Simulation summary

1. ScVO₄ (Cmcm, #63): r²SCAN specific isochoric heat capacity cv at T = 298 K 0.679 J/(g K)
2. Cs2NiF6 (Fm-3m): r²SCAN+U specific isochoric heat capacity cv at T = 298 K 0.429 J/(g K)
3. HgVO₃ (P1̄, #2): r²SCAN+rVV10 specific isochoric heat capacity cv at T = 298 K 0.318 J/(g K)
4. CuP2O6 (C2/c): r²SCAN specific isochoric heat capacity cv at T = 298 K 0.642 J/(g K)
5. Ca₄OCl₆ (P6₃mc, #186): r²SCAN specific isochoric heat capacity cv at T = 298 K 0.652 J/(g K)
6. Cu₂ZnSiTe₂Se₂ (C2, #5): r²SCAN specific isochoric heat capacity cv at T = 298 K 0.296 J/(g K)
7. Mg2ScNbO6 (R3): r²SCAN specific isochoric heat capacity cv at T = 298 K 0.659 J/(g K)
8. LaAuOSe (Cmme): r²SCAN specific isochoric heat capacity cv at T = 298 K 0.214 J/(g K)
9. BaNbVO6 (P3): r²SCAN specific isochoric heat capacity cv at T = 298 K 0.447 J/(g K)
10. Hf3ZrO8 (P1): r²SCAN specific isochoric heat capacity cv at T = 298 K 0.299 J/(g K)
11. NaCrSeS (R3m): r²SCAN specific isochoric heat capacity cv at T = 298 K 0.495 J/(g K)
12. SrCa₄P₈ (C2/m, #12): r²SCAN specific isochoric heat capacity cv at T = 298 K 0.582 J/(g K)
13. PdTiTeO₆ (P3̄1c, #163): r²SCAN specific isochoric heat capacity cv at T = 298 K 0.438 J/(g K)
14. Tl₂PdCl₄ (P4/mmm, #123): r²SCAN+rVV10 specific isochoric heat capacity cv at T = 298 K 0.253 J/(g K)
15. YAsO₃ (R3m, #160): r²SCAN specific isochoric heat capacity cv at T = 298 K 0.461 J/(g K)
16. LiTmSiO₄ (Pnma, #62): r²SCAN specific isochoric heat capacity cv at T = 298 K 0.461 J/(g K)
17. Nd2O2Te (I4/mmm): r²SCAN specific isochoric heat capacity cv at T = 298 K 0.243 J/(g K)
18. Ba₂MgGa₂P₄ (C2/m, #12): r²SCAN specific isochoric heat capacity cv at T = 298 K 0.370 J/(g K)
19. Ba2CuF6 (Cmce): r²SCAN specific isochoric heat capacity cv at T = 298 K 0.447 J/(g K)
20. FeSc₂VO₆ (P1, #1): r²SCAN+U specific isochoric heat capacity cv at T = 298 K 0.652 J/(g K)
21. K2NiF4-type Rb₂MgF₄ (I4/mmm, #139): r²SCAN specific isochoric heat capacity cv at T = 298 K 0.575 J/(g K)
22. SiPN₃ (Cc, #9): r²SCAN specific isochoric heat capacity cv at T = 298 K 0.652 J/(g K)
23. Sr₂Bi₂O₅ (P2₁/c, #14): r²SCAN specific isochoric heat capacity cv at T = 298 K 0.289 J/(g K)
24. LaYTe₃ (Cmcm, #63): r²SCAN+rVV10 specific isochoric heat capacity cv at T = 298 K 0.199 J/(g K)